Computed values

* gas-phase ligand exchange Pt(MeCp)(CH3)3 + SiH(CH3)3 → PtH(MeCp)(CH3)2 + Si(CH3)4: ωB97X-D3(BJ) entropy of the singlet transition state relative to the separated reactants at 298 K and 1 bar -208.6 J/(mol K), zero-point energy correction to the activation enthalpy from separated reactants (singlet pathway) 6.9 kJ mol⁻¹
* formation of Sc(N(CH₃)₂)2(SiH₃) and HN(CH₃)₂ from Sc(N(CH₃)₂)3 and SiH₄ in the gas phase: ωB97X-D3(BJ) entropy of the singlet transition state relative to the separated reactants at 298 K and 1 bar -125.5 J/(mol K), zero-point energy correction to the activation enthalpy from separated reactants (singlet pathway) -1.0 kJ mol⁻¹
* the gas-phase protolysis HfF4 + PH3 → Hf(PH2)F3 + HF: ωB97X-D3(BJ) entropy of the singlet transition state relative to the separated reactants at 298 K and 1 bar -135.9 J/(mol K), zero-point energy correction to the activation enthalpy from separated reactants (singlet pathway) -0.4 kJ mol⁻¹
* the gas-phase protolysis Rh(EtCp)(chd) + PH3 → Rh(PH2)(chd) + EtCpH, EtCpH: 1-ethylcyclopentadiene, chd: 1,3-cyclohexadiene: ωB97X-D3(BJ) entropy of the singlet transition state relative to the separated reactants at 298 K and 1 bar -156.9 J/(mol K), zero-point energy correction to the activation enthalpy from separated reactants (singlet pathway) -3.0 kJ mol⁻¹
* protonolysis reaction MoI₄ + CH₃CH(CH₃)OH → Mo(CH₃CH(CH₃)O)I3 + HI in the gas phase: ωB97X-D3(BJ) standard entropy of activation at 298 K (p° = 1 bar) on the triplet surface with respect to infinitely separated reactants -170.3 J/(mol K), ZPE(TS) − ZPE(separated reactants) for the triplet channel -12.9 kJ mol⁻¹
* the gas-phase protolysis SiBr4 + CH3C(O)OH → SiBr3OC(CH3)(O) + HBr: ωB97X-D3(BJ) entropy of the singlet transition state relative to the separated reactants at 298 K and 1 bar -174.4 J/(mol K), zero-point energy correction to the activation enthalpy from separated reactants (singlet pathway) -5.6 kJ mol⁻¹
* protolytic elimination of HCl from WOCl₃F + HF to form WOCl₂F₂ in the gas phase: ωB97X-D3(BJ) entropy of the singlet transition state relative to the separated reactants at 298 K and 1 bar -148.5 J/(mol K), zero-point energy correction to the activation enthalpy from separated reactants (singlet pathway) -1.2 kJ mol⁻¹
* the gas-phase reaction W(OMe)5 → WH(OMe)4 + HCHO: PBE0-D3(BJ) (remark: not checked against measurements; the saddle lies below the separated products; the functionals disagree widely) one-step activation entropy at 298 K and 1 bar -19 J/(mol K)
* protolytic elimination of HCl from SnClI + HI to form SnI₂ in the gas phase: ωB97X-D3(BJ) entropy of the singlet transition state relative to the separated reactants at 298 K and 1 bar -147.5 J/(mol K), zero-point energy correction to the activation enthalpy from separated reactants (singlet pathway) -1.7 kJ mol⁻¹
* protolytic elimination of HBr from SiHBr₃ + H₂ to form SiH₂Br₂ in the gas phase: ωB97X-D3(BJ) entropy of the singlet transition state relative to the separated reactants at 298 K and 1 bar -103.5 J/(mol K), zero-point energy correction to the activation enthalpy from separated reactants (singlet pathway) 9.5 kJ mol⁻¹
* gas-phase protolysis RhCp(CO)2 + HBr → RhBr(CO)₂ + CpH: ωB97X-D3(BJ) entropy of the singlet transition state relative to the separated reactants at 298 K and 1 bar -148.4 J/(mol K), zero-point energy correction to the activation enthalpy from separated reactants (singlet pathway) -2.1 kJ mol⁻¹
* protolytic elimination of HCl from Zr(CH₃O)Cl₃ + CH₃OH to form Zr(CH₃O)₂Cl₂ in the gas phase: ωB97X-D3(BJ) entropy of the singlet transition state relative to the separated reactants at 298 K and 1 bar -154.8 J/(mol K), zero-point energy correction to the activation enthalpy from separated reactants (singlet pathway) -8.5 kJ mol⁻¹